Simulation summary

- 2H-MoTe2, Hf(Mo) defect, site fraction 1/8: r2SCAN+rVV10 lattice parameter a 3.567 angstrom, unit-cell parameter c 14.21 angstrom, mean dopant–neighbour distance over the 6 closest atoms 2.834 angstrom, per-atom volume change ΔV/V_0 1.730 %
- (001)-oriented tetragonal Ba2MnO4 surface (I4/mmm, tetragonal), t_film = 13.1 Å: DFT (PBEsol) (remark: not the ground state) density of electronic states g(E) within roughly 0.2 eV on either side of the Fermi level 0.177 states/eV per atom, spin polarization near the Fermi level 99.70 %, largest local spin magnetic moment μ_spin 2.460 μ_B
- Au2Ag3 (R-3m): r2SCAN+SOC density of electronic states g(E) within roughly 0.2 eV on either side of the Fermi level 0.258 states/eV per atom
- Al2O4Zn spinel, Ir(Al) defect, site fraction 1/8: HSE06 hybrid DFT calculated largest energy gap near the Fermi level 3.758 eV, calculated E_gap (HOMO-LUMO) 3.758 eV
- PbSi2Ge2O9 (Ama2): r2SCAN meta-GGA ρ 5.092 g/cm^3, nearest-neighbor distance averaged over all atoms 1.754 angstrom, lattice parameter a 9.672 angstrom, b-axis lattice constant 6.413 angstrom, unit-cell parameter c 11.62 angstrom, average distance from Si to its 4 nearest neighbors 1.698 angstrom
- tetragonal Ni2PSiY (I4mm, tetragonal), V(Si)⁰ defect, 25-atom simulation cell: PBEsol+DMFT largest persistent d-electron local moment in the paramagnet 0.066 μ_B, largest unscreened (instantaneous) d-shell local moment 0.978 μ_B
- In4Ga2P3Sb3 (C2), neutral Ga-on-P antisite (next to 1 Ga and 3 In), 24-atom cell: r2SCAN meta-GGA average nearest-neighbor outward relaxation at the defect site 0.048 angstrom, greatest distance moved by any host atom 0.170 angstrom
- (010)-oriented orthorhombic CuLa2Pd surface (Amm2, orthorhombic), t_film = 3.9 Å: PET-OMat-S (machine-learned potential) E_surf 0.8 J/m2
- tetragonal AsRh5Ti (P4/mmm, tetragonal): r2SCAN+SOC density of electronic states g(E) within roughly 0.4 eV on either side of the Fermi level 0.750 states/eV per atom
- trigonal As2RhZr6 (P31m, trigonal), As(Zr)⁰ defect (14-fold site), 27-atom simulation cell: r2SCAN meta-GGA density of electronic states g(E) within roughly 0.4 eV on either side of the Fermi level 0.661 states/eV per atom
- (101)-oriented tetragonal AlCo8 surface (I4/mmm, tetragonal), t_film = 9.4 Å: r2SCAN meta-GGA nearest-neighbor distance averaged over all atoms 2.388 angstrom, distance between the top and bottom atomic planes of the slab 8.262 angstrom, shortest interatomic distance 2.343 angstrom
- (110)-oriented orthorhombic ordered Hf0.5Ti0.5Se2 surface (Imma, orthorhombic), t_film = 10.3 Å: HSE06 hybrid DFT calculated E_gap 1.0 eV
- Nb3Ru4Al (P4/mmm): HISS density of electronic states g(E) within roughly 0.4 eV on either side of the Fermi level 0.423 states/eV per atom
- Hf4SSe7 (P3m1), neutral Se vacancy (site 2 of 7), 36-atom cell: rev-vdW-DF2 calculated E_gap (HOMO-LUMO) 0.000 eV
- (100)-oriented tetragonal CHfNZr surface (I-4m2, tetragonal), t_film = 4.6 Å: DFT-LDA electron work function 2.7 eV
- cubic HPd3Tl (Pm-3m, cubic), V(H)⁰ defect, 40-atom host supercell, chemical potentials taken from the elemental phases: HSE06 hybrid DFT (remark: doubtful: it includes the strain energy of another functional's geometry) energy of formation 0.6 eV